First-principles data

| Crystal | Case | Theory | Average transverse effective charge Z*_T of Hf [e] | Average transverse effective charge Z*_T of O [e] | Average transverse effective charge Z*_T of Se [e] |
|---|---|---|---|---|---|
| Se-substituted polar orthorhombic HfO2 (Pca2_1) with Se on 6.25% of the anion sites | Hf32O60Se4 periodic cell, no epitaxial constraint, relaxed lattice | r2SCAN+rVV10 | 5.21 | -2.66 | -1.78 |